NaTmTe2 (space group R-3m) | HSE (remark: 4f levels left out) | calculated lowest direct bandgap: 3.19 eV
CrF6Zr (space group I4/mmm) | r2SCAN+U+rVV10 | crystallographic density D_x: 3.09 g/cm³ | signed distance to the hull of all other phases (positive above): 75 meV atom⁻¹
Ba2BeIrO6 (space group P-3m1) | r²SCAN | largest site-resolved magnetic moment: 0.93 μB | saturation magnetic polarisation J_s: 0.00 T | energy advantage of parallel spin alignment over the best alternative arrangement: -116 meV per magnetic atom
Cl2H6N2Sr (space group C2/m) | r2SCAN+rVV10 | crystallographic density D_x: 1.91 g/cm³ | signed distance to the hull of all other phases (positive above): -7 meV atom⁻¹ | atomisation energy per atom: 3.63 eV/atom